r2SCAN+rVV10 gives the reaction SiHCl(g) + H* → SiH2Cl* (insertion in a surface bond) at a surface Si atom on (2×1) phase of H-covered Si(001) (2.36 nm² surface cell) (remark: not checked against measurements) a pre-reaction adsorption energy, negative when bound of -0.92 eV and a reaction energy with the separated reactants as the zero of energy, to the product of -2.52 eV. r2SCAN+rVV10 predicts that the etch step (*N)2(*NH)TiF + H2O(g) → (*N)2TiF(OH)···*NH2 (H2O adding across the Ti-N back bond (to *NH); Ti in place of the reacting Si atom) on β-Si₃N₄(0001) slab capped with 6.0 NH₂/nm² and 6.0 NH/nm² (1.50 nm² surface cell) (remark: not checked against measurements) has an initial-state adsorption energy Ead (negative for binding) of -0.55 eV and a product energy minus the sum of the isolated reactant energies of -0.50 eV.